Calculated properties

When the aluminum–silicon complex (Al_{C}–Si_{C}) in diamond (carbon) (charge +1, atom: C with 3 C at 1.52 to 1.54 Å and 1 Si at 1.79 Å, 1.8 Å from the defect) is calculated with r2SCAN ΔSCF (remark: such values missed their lab check; one k-point can split like atoms by about 0.3 eV), the C 1s core-electron binding energy shift (ΔCEBE) relative to the pristine lattice is -0.68 eV, the initial-state contribution to the C 1s core-level shift relative to the perfect crystal is -0.65 eV and the core-hole screening component of the carbon 1s XPS chemical shift vs. the defect-free crystal is -0.03 eV.
We ran PBEsol at r2SCAN's lattice on the gallium–silicon complex (Ga_{In}–Si_{In}) in bixbyite diindium trioxide (charge +1, C1 symmetry) and found that its average Si–O bond length over 4 bonds to the defect Si is 1.709 Å.
When a hafnium substitutional (Hf_{W}) in W (wolfram) [Pm-3n, cubic] (the lowest of the inequivalent sites) is calculated with r²SCAN (remark: not checked against measurements), the solution energy of Hf relative to bulk Hf is 0.11 eV.
We ran PBEsol on r2SCAN geometries on a knocked-on aluminum atom in AlAs (aluminium arsenide) [F-43m, cubic] (bonded to 4 As, 144-atom cell at 0 K, kicked about 3° off [110], 38° from pointing at a bonded neighbour, on a line that passes 0.2 Å from the Al atom 4.0 Å ahead, one trajectory after a recoil of 11.9 eV) (remark: not checked against measurements) and found that its trajectory maximum of E_pot − E_pot(perfect crystal) is 8.98 eV.
We ran GGA-PBEsol on Zr at the coincidence interface of Ir(111) with Si-terminated 3C-SiC(111) (one solute atom per 0.77 nm², matched at 4:3 surface cells, rotated by 30°, SiC strained by 1.9% and 1.9%) (remark: the same calculation in r2SCAN missed its lab check; an idealized interface, with no sites tried inside the SiC; the conductor would break within itself first) and found that its free-surface minus interface segregation energy per solute atom (Rice-Wang, negative = embrittling), with the solute on the Ir fracture surface is 0.29 eV.
We ran HSE on lanthanum-site cobalt (Co_{La}) in A-type lanthanum sesquioxide (charge -1, spin 3/2, about C3v symmetry, nucleus: Co with 4 O at 2.00 to 2.08 Å, part of the defect and with the most spin) and found that its Voronoi spin population of the atom is 2.731 electrons, its site-projected net spin of s character (PAW sphere) is 0.016 electrons, its net p-electron spin within the atom's projector augmented-wave sphere is 0.036 electrons and its d-orbital spin population in the atom's PAW sphere is 2.631 electrons.
We ran optB88-vdW//rev-vdW-DF2 on the net deposition reaction RuCl2(CO)3(g) + 5/3 Al(CH3)3(g) = RuAl(s) + 2/3 AlCl3(g) + 5/2 C2H6(g) + 3 CO(g) (remark: this method missed its lab check, putting depositions too far uphill) and found that its reaction energy (electronic) is -2.46 eV, its reaction free energy at 200 °C with each gas at 1 bar is -4.11 eV, its reaction free energy at 300 °C with each gas at 1 bar is -4.46 eV and its reaction free energy at 400 °C with each gas at 1 bar is -4.79 eV.
We ran r2SCAN+rVV10 on rescaled r2SCAN geometries on He_{i} migration in ZrSi2 (zirconium disilicide) [Cmcm, orthorhombic] (remark: not checked against measurements; reaching this path from the most stable site may cost more) and found that its activation barrier for 3D migration neglecting zero-point vibrational energy is 1.93 eV and its 3D diffusion barrier with r2SCAN zero-point correction is 1.90 eV.
We ran r²SCAN on interstitial H in α-quartz GeO2 [P3121] (charge +1, C1 symmetry, local vibrational mode: the 3rd highest of 3, a bend or wag of H across its bond to O, in a phonon gap) (remark: its lab check passed, but had no case like this) and found that its harmonic wavenumber ν̃ is 691 1/cm and its harmonic LVM frequency with one ¹⁶O located 0.99 Å from the defect H replaced by ¹⁸O is 688 1/cm.
We ran r2SCAN-D4//ωB97X-D3(BJ) on the reactant complex of the gas-phase oxidative addition Rh(CH2CHCH2)(CO) + HF → RhH(CH2CHCH2)F(CO) (singlet) (remark: not checked against measurements) and found that its H(298 K) − ΣH(free reactants, 298 K) is -39.2 kJ/mol.
We ran ωB97X-D3(BJ) on the gas-phase protolysis Ir(acac)(cod) + (CH3)2NNH2 → Ir(CH3N(CH3)NH)(cod) + Hacac (Hacac: acetylacetone (enol), acac: acetylacetonate, cod: 1,5-cyclooctadiene) and found that its first reactant's reacting Ir–O bond length is 2.06 Å, its MBO of the reacting Ir–O bond in reactant 1 is 0.87, its Hirshfeld atomic charge on iridium in reactant 1 is 0.20 e, its length of the reacting H–N bond in the second reactant is 1.01 Å and its Mayer bond order of the second reactant's reacting hydrogen–nitrogen bond is 0.99.
When an O atom (neighbours In at 2.13 Å (which has 5 O), In at 2.17 Å (5 O), Zn at 2.20 Å (5 O), In at 2.22 Å (5 O)) in amorphous InGaZnO_x (In/Ga/Zn molar ratio 3/1/2) (defect-free, quenched sample 7, 1 eV broadening, energy scale calibrated to ZnO's measured peak) is calculated with r2SCAN with half a core hole (remark: not checked against measurements; a learned potential made the glass), the absolute height of the 1st of 3 peaks in the oxygen K-edge absorption spectrum is 0.92 Mb, the cross section at the 2nd of 3 maxima in the O K-edge NEXAFS is 1.00 Mb and the O K-edge absorption cross section at the 3rd of 3 peaks is 0.76 Mb.
We ran GGA-PBEsol on RuO2 [P42/mnm] (rutile-type structure, in tension along [100], other stresses relaxed) and found that its true stress σ at a tensile strain of 15% is 25.2 GPa.
We ran r2SCAN + Landauer transport on Cu at the Σ5 (310)[001] symmetric tilt grain boundary of Ir (fcc) (substituting for Ir, 1.07 solute atoms per nm²) (remark: this method missed its lab check on pure metals' clean boundaries; may not be converged) and found that its ΔγGB (specific resistance change from the clean GB) is -0.005 fΩ m², its area-normalized resistance is 0.784 fΩ m², its 1 − T̄ (T̄ = mean electron transmission probability) is 61.6 % and its Landauer conductance per unit area is 0.7852 ×10¹⁵ S/m².
When an O atom (bonded to 3 Ga; 3.97 Å from the defect) at interstitial H (charge -1; as H on metal; nearest metals Ga at 1.6 Å, Ga at 1.8 Å, Zn at 2.8 Å, Ga at 3.1 Å and In at 3.2 Å) in amorphous InGaZnO_x (In/Ga/Zn molar ratio 1/4/1) is calculated with r²SCAN (remark: not checked against measurements; a learned potential made the glass; usually not the lowest form at this charge; without the cell's charged background, about 0.2 eV higher per unit of positive charge; with the core hole its sign may differ), the initial-state chemical shift of the O 1s binding energy from its mean in the defect-free film is 0.79 eV and the initial-state contribution to the O 1s binding energy shift, referenced to the same atom with no defect present is -0.09 eV.
When an ordered monolayer of the phosphonic acid C6H2F5O3P (R-PO(OH)2 → RPO3H* + H*, R = pentafluorophenyl, H* on a surface anion) on bare (-111) surface of the monoclinic polymorph of ZrO2 (3.38 molecules per nm², 3 per cell) is calculated with BEEF-vdW on rev-vdW-DF2 geometries (remark: not checked against measurements; protons moved, so the layer isn't quite the equation's product), the average reaction energy per adsorbate (uncoated surface and gas as reference, negative = favourable) is -2.81 eV.